Q: What does r2SCAN+rVV10 shifted to the HSE06 gap give for BiNa₅Se₄ in Immm?
A: The refractive index n_a at 589 nm is 2.94, the refractive index along the b axis at 589 nm is 3.15 and the n (E ∥ c, λ = 589 nm) is 2.80.

Q: What does r2SCAN+U+rVV10 give for Cl₉Mn₂SnTl₃ in P3̄m1?
A: The formation energy per atom is -1.32 eV per atom.